Calculated properties

When PdPtGeSi [Pc] (2 + 2 superlattice) is calculated with r²SCAN, the mean nearest-neighbour (NN) distance of palladium for a coordination number of 6 is 2.553 angstrom and the mean nearest-neighbour (NN) distance of platinum for a coordination number of 6 is 2.556 angstrom.